{"formula": "Sr4ScHO5", "sg": "I-4, #82", "xc": "DFT (r2SCAN)", "mean atomic volume [Å^3/atom]": 16.3}
{"formula": "Tc3CN", "sg": "P63mc", "xc": "DFT (r2SCAN)", "mean atomic volume [Å^3/atom]": 10.6}
{"formula": "Ir2AsP3", "sg": "P21, #4", "xc": "r2SCAN+rVV10", "incompressibility [GPa]": 203}
{"formula": "H6B8O15", "sg": "Pc", "xc": "hybrid DFT (HSE06)", "calculated lowest direct bandgap [eV]": 9.57}